Simulation summary

A Si atom (bonded to 1 O at 1.66 Å and 3 Si at 2.29 to 2.61 Å; 1.4 Å from the defect's centre; 0.9 Å into the Si from the interface) at an O vacancy (charge 0; 0.4 Å into the Si from the interface) in a stack of SiO2 on Si(001) (model 3) was studied in r2SCAN ΔSCF on HSE06 geometries (remark: atoms' shifts narrowly missed their lab check; one small model of the interface; the frozen core made Si's shifts 12% too large in test molecules), where its defect-induced shift in the Si 2p binding energy of the same atom equals -0.60 eV.